Simulation summary

At the r²SCAN level, PtRhSr [Imma] shows a C44 of 70.6 GPa, a C55 of 68.6 GPa and a C66 of 49.4 GPa.